We ran DFT-PBEsol on Ti2NbVSi4 [Pmmm] and found that its formation energy from the elements is -0.51 eV atom⁻¹.
We ran SevenNet-l3i5 (machine-learned potential) on Ni2CuAl5 [Imm2] and found that its formation energy from the elements is -0.31 eV atom⁻¹.
When LaRuMnSi2 [C2] is calculated with MACE-MPA-0 (machine-learned potential), the formation energy from the elements is -0.73 eV atom⁻¹.
When Nb2Cu5Al [Pmmm] is calculated with PET-OMat-S (machine-learned potential), the formation energy from the elements is 0.13 eV atom⁻¹.